## Ga2AlP2Sb (Imm2)
DFT (PBE) results
cell volume per atom: 23.7 Å3/atom

## Ni9Al3C (P4/mmm)
DFT (PBE) results
cell volume per atom: 11.1 Å3/atom

## Al2InGaO6 (R3), [11-20] axis strained uniaxially by +1.6%
DFT (PBEsol) results
cell volume per atom: 9.8 Å3/atom

## Li3Ag3Sn2 (R3m)
r2SCAN meta-GGA results
cell volume per atom: 17.8 Å3/atom